Calculations on an O atom (bonded to 3 Ga; 2.53 Å from the defect) at an O vacancy holding two H (charge +2; as one H on metal and a hydroxyl; the missing O was bonded to 3 Ga; nearest metals Ga at 1.8 Å, Ga at 1.8 Å, Ga at 2.3 Å, Ga at 2.9 Å and Ga at 3.3 Å) in Ga2O3 in the amorphous phase with DFT (r2SCAN) (remark: not checked against measurements; a learned potential made the glass; without the cell's charged background, about 0.2 eV higher per unit of positive charge; with the core hole its sign may differ) yield an initial-state contribution to the O 1s binding energy shift from the average over O atoms in the defect-free film of 0.58 eV and an initial-state oxygen 1s core-electron binding energy minus that of the same atom without the defect of 0.09 eV.
With DFT (r2SCAN), we obtain for an O atom (bonded to 4 In; 2.94 Å from the defect) at interstitial H (charge -1; as a hydroxyl; nearest metals Ga at 2.7 Å, Zn at 2.7 Å, In at 2.8 Å, In at 3.0 Å and In at 3.2 Å) in amorphous indium gallium zinc oxide with an atomic ratio of In:Ga:Zn = 10:1:1 (remark: not checked against measurements; a learned potential made the glass; it may ionize in a larger cell; metals trap two of the electrons, and in HSE06 such forms are almost never as stable as charge +1; includes a lasting rearrangement of the glass; without the cell's charged background, about 0.2 eV higher per unit of positive charge; with the core hole its sign may differ) an initial-state contribution to the O 1s binding energy shift from the average over O atoms in the defect-free film of -0.16 eV and an initial-state oxygen 1s core-electron binding energy minus that of the same atom without the defect of 0.04 eV.
With DFT (r2SCAN), we obtain for an O atom (bonded to 2 In and 1 Ga; 2.54 Å from the defect) at interstitial H (charge +1; as a hydroxyl; nearest metals In at 2.6 Å, Ga at 2.6 Å, Ga at 2.7 Å, In at 2.9 Å and In at 2.9 Å) in amorphous In-Ga-O with In:Ga = 3:1 (remark: not checked against measurements; a learned potential made the glass; without the cell's charged background, about 0.2 eV higher per unit of positive charge; with the core hole its sign may differ) an initial-state contribution to the O 1s binding energy shift from the average over O atoms in the defect-free film of -0.19 eV and an initial-state oxygen 1s core-electron binding energy minus that of the same atom without the defect of 0.30 eV.
With DFT (r2SCAN), we obtain for an O atom (bonded to 1 In and 2 Ga; 3.75 Å from the defect) at an O vacancy (charge +2; the missing O was bonded to 3 Ga; nearest metals Ga at 2.2 Å, Ga at 2.3 Å, Ga at 2.3 Å, Ga at 3.4 Å and In at 3.4 Å) in amorphous In-Ga-O with In:Ga = 1:5 (remark: not checked against measurements; a learned potential made the glass; without the cell's charged background, about 0.2 eV higher per unit of positive charge; with the core hole its sign may differ) an initial-state contribution to the O 1s binding energy shift from the average over O atoms in the defect-free film of 0.58 eV and an initial-state oxygen 1s core-electron binding energy minus that of the same atom without the defect of 0.73 eV.
Calculations on an O atom (of a hydroxyl; neighbours Zn at 2.11 Å (which has 4 O), In at 2.35 Å (6 O), In at 2.44 Å (6 O); H at 0.972 Å; 0.97 Å from the defect) at interstitial H (charge +1; as a hydroxyl; nearest metals Zn at 2.4 Å, In at 2.8 Å, In at 2.8 Å, In at 2.9 Å and In at 3.2 Å) in amorphous In-Zn-O with In:Zn = 2:1 with DFT (r2SCAN) (remark: not checked against measurements; a learned potential made the glass; without the cell's charged background, about 0.2 eV higher per unit of positive charge; with the core hole its sign may differ) yield an initial-state contribution to the O 1s binding energy shift from the average over O atoms in the defect-free film of 1.10 eV and an initial-state oxygen 1s core-electron binding energy minus that of the same atom without the defect of 1.39 eV.
Calculations on an O atom (bonded to 2 Ga and 2 Zn; 2.57 Å from the defect) at an O vacancy (charge 0; the missing O was bonded to 2 Ga and 1 Zn; nearest metals Zn at 1.3 Å, Ga at 1.6 Å, Ga at 2.8 Å, Ga at 3.2 Å and Ga at 3.5 Å) in amorphous Ga-Zn-O with Ga:Zn = 2:1 with DFT (r2SCAN) (remark: not checked against measurements; a learned potential made the glass; includes a lasting rearrangement of the glass; with the core hole its sign may differ) yield an initial-state contribution to the O 1s binding energy shift from the average over O atoms in the defect-free film of 1.07 eV and an initial-state oxygen 1s core-electron binding energy minus that of the same atom without the defect of 0.05 eV.
Calculations on an O atom (bonded to 2 In and 1 Zn; to 2 In, 1 Ga and 1 Zn without the defect; 3.25 Å from the defect) at an O vacancy holding two H (charge +2; as one H on metal and a hydroxyl; the missing O was bonded to 3 In and 1 Zn; nearest metals Zn at 1.9 Å, In at 2.1 Å, In at 2.2 Å, Ga at 3.7 Å and In at 3.8 Å) in amorphous indium gallium zinc oxide with an atomic ratio of In:Ga:Zn = 2:1:2 with DFT (r2SCAN) (remark: not checked against measurements; a learned potential made the glass; without the cell's charged background, about 0.2 eV higher per unit of positive charge; with the core hole its sign may differ) yield an initial-state contribution to the O 1s binding energy shift from the average over O atoms in the defect-free film of -0.67 eV and an initial-state oxygen 1s core-electron binding energy minus that of the same atom without the defect of -0.44 eV.
With DFT (r2SCAN), we obtain for an O atom (bonded to 1 In and 2 Ga; 2.63 Å from the defect) at an O vacancy with one H 2.1 Å away (charge -1; as H on metal; the missing O was bonded to 2 Ga and 1 Zn; the metals nearest to the vacant site are Ga at 1.4 Å, Ga at 1.4 Å, Zn at 2.1 Å, In at 3.1 Å and Zn at 3.1 Å) in amorphous In-Ga-Zn oxide (In:Ga:Zn = 1:1:2) (remark: not checked against measurements; a learned potential made the glass; metals trap two of the electrons, and in HSE06 such forms are almost never as stable as charge +1; without the cell's charged background, about 0.2 eV higher per unit of positive charge; with the core hole its sign may differ) an initial-state contribution to the O 1s binding energy shift from the average over O atoms in the defect-free film of 0.15 eV and an initial-state oxygen 1s core-electron binding energy minus that of the same atom without the defect of 0.23 eV.
With DFT (r2SCAN), we obtain for an O atom (bonded to 3 In and 1 Ga; 3.45 Å from the defect) at an O vacancy holding one H (charge -1; as H on metal; the missing O was bonded to 1 In, 2 Ga and 1 Zn; nearest metals Zn at 1.9 Å, Ga at 1.9 Å, In at 2.5 Å, Ga at 2.9 Å and Ga at 3.1 Å) in InGaZnO4 in the amorphous phase (remark: not checked against measurements; a learned potential made the glass; it may ionize in a larger cell; metals trap two of the electrons, and in HSE06 such forms are almost never as stable as charge +1; includes a lasting rearrangement of the glass; without the cell's charged background, about 0.2 eV higher per unit of positive charge; with the core hole its sign may differ) an initial-state contribution to the O 1s binding energy shift from the average over O atoms in the defect-free film of -0.52 eV and an initial-state oxygen 1s core-electron binding energy minus that of the same atom without the defect of -0.35 eV.
With DFT (r2SCAN), we obtain for an O atom (bonded to 1 In and 2 Ga; 2.80 Å from the defect) at an O vacancy holding one H (charge +1; as H on metal; the missing O was bonded to 1 In and 2 Ga; nearest metals Ga at 1.8 Å, In at 2.2 Å, Ga at 2.5 Å, Ga at 3.4 Å and Ga at 3.8 Å) in amorphous indium gallium zinc oxide with an atomic ratio of In:Ga:Zn = 2:3:1 (remark: not checked against measurements; a learned potential made the glass; without the cell's charged background, about 0.2 eV higher per unit of positive charge; with the core hole its sign may differ) an initial-state contribution to the O 1s binding energy shift from the average over O atoms in the defect-free film of -0.65 eV and an initial-state oxygen 1s core-electron binding energy minus that of the same atom without the defect of 0.14 eV.
Calculations on an O atom (bonded to 3 In; 3.30 Å from the defect) at an O vacancy with one H 2.0 Å away (charge -1; as H on metal; the missing O was bonded to 3 In and 1 Zn; the metals nearest to the vacant site are Zn at 1.5 Å, In at 2.0 Å, In at 2.3 Å, In at 2.8 Å and In at 3.0 Å) in amorphous In-Zn-O with In:Zn = 1:1 with DFT (r2SCAN) (remark: not checked against measurements; a learned potential made the glass; it may ionize in a larger cell; metals trap two of the electrons, and in HSE06 such forms are almost never as stable as charge +1; without the cell's charged background, about 0.2 eV higher per unit of positive charge; with the core hole its sign may differ) yield an initial-state contribution to the O 1s binding energy shift from the average over O atoms in the defect-free film of -0.23 eV and an initial-state oxygen 1s core-electron binding energy minus that of the same atom without the defect of -0.12 eV.
Calculations on an O atom (bonded to 1 In and 2 Ga; 2.69 Å from the defect) at interstitial H (charge +1; as a hydroxyl; nearest metals Ga at 2.4 Å, In at 2.8 Å, Ga at 2.8 Å, Ga at 3.0 Å and In at 3.1 Å) in amorphous indium gallium zinc oxide with an atomic ratio of In:Ga:Zn = 1:4:1 with DFT (r2SCAN) (remark: not checked against measurements; a learned potential made the glass; without the cell's charged background, about 0.2 eV higher per unit of positive charge; with the core hole its sign may differ) yield an initial-state contribution to the O 1s binding energy shift from the average over O atoms in the defect-free film of -0.65 eV and an initial-state oxygen 1s core-electron binding energy minus that of the same atom without the defect of 0.17 eV.
With DFT (r2SCAN), we obtain for an O atom (bonded to 2 Ga and 1 Zn; 3.13 Å from the defect) at interstitial H (charge +1; as a hydroxyl; nearest metals Ga at 2.4 Å, Zn at 2.5 Å, Ga at 2.6 Å, Zn at 3.1 Å and Zn at 3.1 Å) in amorphous Ga-Zn-O with Ga:Zn = 1:1 (remark: not checked against measurements; a learned potential made the glass; includes a lasting rearrangement of the glass; without the cell's charged background, about 0.2 eV higher per unit of positive charge; with the core hole its sign may differ) an initial-state contribution to the O 1s binding energy shift from the average over O atoms in the defect-free film of -0.22 eV and an initial-state oxygen 1s core-electron binding energy minus that of the same atom without the defect of 0.10 eV.
With DFT (r2SCAN), we obtain for an O atom (bonded to 1 In and 2 Ga; 3.33 Å from the defect) at an O vacancy (charge 0; the missing O was bonded to 2 In and 1 Ga; nearest metals Ga at 1.6 Å, In at 2.0 Å, In at 2.3 Å, In at 3.6 Å and In at 3.7 Å) in amorphous In-Ga oxide (In:Ga = 1:1) (remark: not checked against measurements; a learned potential made the glass; with the core hole its sign may differ) an initial-state contribution to the O 1s binding energy shift from the average over O atoms in the defect-free film of -0.04 eV and an initial-state oxygen 1s core-electron binding energy minus that of the same atom without the defect of 0.01 eV.
With DFT (r2SCAN), we obtain for an O atom (bonded to 1 In, 1 Ga and 1 Zn; 2.63 Å from the defect) at an O vacancy holding one H (charge +1; as H on metal; the missing O was bonded to 1 In and 2 Ga; nearest metals Ga at 1.7 Å, Ga at 2.1 Å, In at 2.5 Å, Ga at 3.0 Å and Zn at 3.6 Å) in amorphous In-Ga-Zn oxide (In:Ga:Zn = 3:2:1) (remark: not checked against measurements; a learned potential made the glass; without the cell's charged background, about 0.2 eV higher per unit of positive charge; with the core hole its sign may differ) an initial-state contribution to the O 1s binding energy shift from the average over O atoms in the defect-free film of -0.37 eV and an initial-state oxygen 1s core-electron binding energy minus that of the same atom without the defect of 0.07 eV.
Calculations on an O atom (bonded to 1 Ga and 2 Zn; to 1 Ga and 3 Zn without the defect; 2.80 Å from the defect) at an O vacancy holding one H (charge +1; as H on metal; the missing O was bonded to 4 Zn; nearest metals Zn at 1.7 Å, Zn at 2.0 Å, Zn at 2.2 Å, Zn at 2.7 Å and Zn at 3.2 Å) in amorphous Ga-Zn-O with Ga:Zn = 1:2 with DFT (r2SCAN) (remark: not checked against measurements; a learned potential made the glass; without the cell's charged background, about 0.2 eV higher per unit of positive charge; with the core hole its sign may differ) yield an initial-state contribution to the O 1s binding energy shift from the average over O atoms in the defect-free film of 0.16 eV and an initial-state oxygen 1s core-electron binding energy minus that of the same atom without the defect of 0.12 eV.
Calculations on an O atom (bonded to 2 In and 2 Zn; 2.97 Å from the defect) at interstitial H (charge +1; as a hydroxyl; nearest metals In at 2.5 Å, In at 2.6 Å, Zn at 2.6 Å, In at 2.7 Å and Zn at 2.7 Å) in amorphous indium gallium zinc oxide with an atomic ratio of In:Ga:Zn = 5:1:3 with DFT (r2SCAN) (remark: not checked against measurements; a learned potential made the glass; without the cell's charged background, about 0.2 eV higher per unit of positive charge; with the core hole its sign may differ) yield an initial-state contribution to the O 1s binding energy shift from the average over O atoms in the defect-free film of -0.12 eV and an initial-state oxygen 1s core-electron binding energy minus that of the same atom without the defect of -0.03 eV.
With DFT (r2SCAN), we obtain for an O atom (bonded to 4 In; 2.73 Å from the defect) at an O vacancy holding one H (charge -1; as H on metal; the missing O was bonded to 3 In; nearest metals In at 1.7 Å, In at 1.9 Å, In at 2.2 Å, In at 3.3 Å and In at 3.7 Å) in amorphous In2O3 (remark: not checked against measurements; a learned potential made the glass; the structure isn't a minimum in HSE06; it may ionize in a larger cell; metals trap two of the electrons, and in HSE06 such forms are almost never as stable as charge +1; without the cell's charged background, about 0.2 eV higher per unit of positive charge; with the core hole its sign may differ) an initial-state contribution to the O 1s binding energy shift from the average over O atoms in the defect-free film of -0.05 eV and an initial-state oxygen 1s core-electron binding energy minus that of the same atom without the defect of 0.03 eV.
With DFT (r2SCAN), we obtain for an O atom (bonded to 3 Ga; 2.60 Å from the defect) at an O vacancy with one H 3.9 Å away (charge -1; as H on metal; the missing O was bonded to 2 Ga and 2 Zn; the metals nearest to the vacant site are Ga at 1.4 Å, Ga at 1.7 Å, Ga at 2.1 Å, Ga at 3.0 Å and Ga at 3.6 Å) in amorphous Ga-Zn-O with Ga:Zn = 5:1 (remark: not checked against measurements; a learned potential made the glass; metals trap two of the electrons; without the cell's charged background, about 0.2 eV higher per unit of positive charge; with the core hole its sign may differ) an initial-state contribution to the O 1s binding energy shift from the average over O atoms in the defect-free film of -0.25 eV and an initial-state oxygen 1s core-electron binding energy minus that of the same atom without the defect of -0.04 eV.
With DFT (r2SCAN), we obtain for an O atom (bonded to 1 In, 1 Ga and 1 Zn; 2.92 Å from the defect) at an O vacancy holding one H (charge +1; as H on metal; the missing O was bonded to 1 In and 2 Ga; nearest metals Ga at 1.8 Å, In at 2.3 Å, Zn at 2.8 Å, Zn at 2.8 Å and Zn at 3.1 Å) in amorphous In-Ga-Zn oxide (In:Ga:Zn = 1:2:1) (remark: not checked against measurements; a learned potential made the glass; without the cell's charged background, about 0.2 eV higher per unit of positive charge; with the core hole its sign may differ) an initial-state contribution to the O 1s binding energy shift from the average over O atoms in the defect-free film of -0.18 eV and an initial-state oxygen 1s core-electron binding energy minus that of the same atom without the defect of -0.23 eV.
Calculations on an O atom (bonded to 1 In, 1 Ga and 2 Zn; 2.49 Å from the defect) at an O vacancy holding one H (charge +1; as H on metal; the missing O was bonded to 3 In; nearest metals In at 2.0 Å, In at 2.1 Å, In at 2.3 Å, Zn at 2.8 Å and Ga at 3.3 Å) in amorphous In-Ga-Zn oxide (In:Ga:Zn = 3:1:1) with DFT (r2SCAN) (remark: not checked against measurements; a learned potential made the glass; includes a lasting rearrangement of the glass; without the cell's charged background, about 0.2 eV higher per unit of positive charge; with the core hole its sign may differ) yield an initial-state contribution to the O 1s binding energy shift from the average over O atoms in the defect-free film of 0.04 eV and an initial-state oxygen 1s core-electron binding energy minus that of the same atom without the defect of -0.09 eV.
With DFT (r2SCAN), we obtain for an O atom (bonded to 2 In and 2 Ga; 3.85 Å from the defect) at interstitial H (charge -1; as H on metal; nearest metals In at 1.8 Å, In at 2.0 Å, In at 3.0 Å, In at 3.4 Å and Ga at 3.5 Å) in amorphous In-Ga-O with In:Ga = 2:1 (remark: not checked against measurements; a learned potential made the glass; usually not the lowest form at this charge; includes a lasting rearrangement of the glass; without the cell's charged background, about 0.2 eV higher per unit of positive charge; with the core hole its sign may differ) an initial-state contribution to the O 1s binding energy shift from the average over O atoms in the defect-free film of 0.39 eV and an initial-state oxygen 1s core-electron binding energy minus that of the same atom without the defect of 0.00 eV.
Calculations on an O atom (neighbours In at 2.10 Å (which has 6 O), In at 2.13 Å (6 O), In at 2.18 Å (5 O), In at 2.39 Å (4 O); 3.07 Å from the defect) at an O vacancy (charge 0; the missing O was bonded to 4 In; nearest metals In at 1.9 Å, In at 2.2 Å, In at 2.3 Å, In at 2.7 Å and In at 3.9 Å) in amorphous indium gallium zinc oxide with an atomic ratio of In:Ga:Zn = 4:1:1 with DFT (r2SCAN) (remark: not checked against measurements; a learned potential made the glass; with the core hole its sign may differ) yield an initial-state contribution to the O 1s binding energy shift from the average over O atoms in the defect-free film of -0.18 eV and an initial-state oxygen 1s core-electron binding energy minus that of the same atom without the defect of -0.28 eV.
Calculations on an O atom (neighbours Ga at 1.80 Å (which has 3 O), Zn at 2.06 Å (4 O), Zn at 2.11 Å (4 O), Zn at 2.16 Å (4 O); 2.41 Å from the defect) at an O vacancy (charge +2; the missing O was bonded to 2 Ga and 1 Zn; nearest metals Ga at 1.9 Å, Zn at 2.2 Å, Zn at 3.3 Å, Zn at 3.5 Å and Zn at 3.5 Å) in amorphous Ga-Zn-O with Ga:Zn = 1:5 with DFT (r2SCAN) (remark: not checked against measurements; a learned potential made the glass; includes a lasting rearrangement of the glass; without the cell's charged background, about 0.2 eV higher per unit of positive charge; with the core hole its sign may differ) yield an initial-state contribution to the O 1s binding energy shift from the average over O atoms in the defect-free film of 0.63 eV and an initial-state oxygen 1s core-electron binding energy minus that of the same atom without the defect of 0.76 eV.
Calculations on an O atom (bonded to 3 In; 3.32 Å from the defect) at an O vacancy (charge 0; the missing O was bonded to 2 In and 2 Zn; nearest metals In at 1.8 Å, Zn at 1.8 Å, Zn at 2.5 Å, In at 2.7 Å and Zn at 3.1 Å) in amorphous In-Zn-O with In:Zn = 1:2 with DFT (r2SCAN) (remark: not checked against measurements; a learned potential made the glass; with the core hole its sign may differ) yield an initial-state contribution to the O 1s binding energy shift from the average over O atoms in the defect-free film of -0.15 eV and an initial-state oxygen 1s core-electron binding energy minus that of the same atom without the defect of 0.01 eV.
With DFT (r2SCAN), we obtain for an O atom (bonded to 2 In and 1 Ga; 3.63 Å from the defect) at interstitial H (charge -1; as H on metal; nearest metals Ga at 1.6 Å, In at 1.9 Å, Ga at 2.9 Å, Ga at 3.3 Å and In at 3.6 Å) in amorphous In-Ga-O with In:Ga = 1:2 (remark: not checked against measurements; a learned potential made the glass; usually not the lowest form at this charge; without the cell's charged background, about 0.2 eV higher per unit of positive charge; with the core hole its sign may differ) an initial-state contribution to the O 1s binding energy shift from the average over O atoms in the defect-free film of -0.52 eV and an initial-state oxygen 1s core-electron binding energy minus that of the same atom without the defect of -0.08 eV.
Calculations on an O atom (bonded to 1 In, 1 Ga and 2 Zn; 2.86 Å from the defect) at an O vacancy (charge +2; the missing O was bonded to 1 In and 2 Ga; nearest metals In at 2.2 Å, Ga at 2.4 Å, Ga at 2.8 Å, Ga at 2.9 Å and Zn at 3.0 Å) in amorphous In-Ga-Zn oxide (In:Ga:Zn = 1:3:2) with DFT (r2SCAN) (remark: not checked against measurements; a learned potential made the glass; without the cell's charged background, about 0.2 eV higher per unit of positive charge; with the core hole its sign may differ) yield an initial-state contribution to the O 1s binding energy shift from the average over O atoms in the defect-free film of 0.52 eV and an initial-state oxygen 1s core-electron binding energy minus that of the same atom without the defect of 0.18 eV.
Calculations on an O atom (bonded to 2 In and 1 Ga; 2.51 Å from the defect) at an O vacancy holding one H (charge -1; as H on metal; the missing O was bonded to 1 In, 1 Ga and 1 Zn; nearest metals Ga at 1.5 Å, In at 1.9 Å, Zn at 2.4 Å, Ga at 3.4 Å and Ga at 3.6 Å) in amorphous indium gallium zinc oxide with an atomic ratio of In:Ga:Zn = 2:1:1 with DFT (r2SCAN) (remark: not checked against measurements; a learned potential made the glass; it may ionize in a larger cell; metals trap two of the electrons, and in HSE06 such forms are almost never as stable as charge +1; without the cell's charged background, about 0.2 eV higher per unit of positive charge; with the core hole its sign may differ) yield an initial-state contribution to the O 1s binding energy shift from the average over O atoms in the defect-free film of -0.06 eV and an initial-state oxygen 1s core-electron binding energy minus that of the same atom without the defect of -0.15 eV.
Calculations on an O atom (bonded to 3 In and 1 Zn; 2.98 Å from the defect) at an O vacancy holding two H (charge 0; as two H on metals; the missing O was bonded to 3 In; nearest metals In at 2.0 Å, In at 2.1 Å, In at 2.2 Å, In at 3.3 Å and Zn at 3.3 Å) in amorphous In-Zn oxide (In:Zn = 5:1) with DFT (r2SCAN) (remark: not checked against measurements; a learned potential made the glass; with the core hole its sign may differ) yield an initial-state contribution to the O 1s binding energy shift from the average over O atoms in the defect-free film of 0.67 eV and an initial-state oxygen 1s core-electron binding energy minus that of the same atom without the defect of 0.37 eV.